DFT results

At the DFT (PBE) level, Co7Pd3 [P3m1, no. 156] shows an average volume per atom of 12.4 Å^3/atom.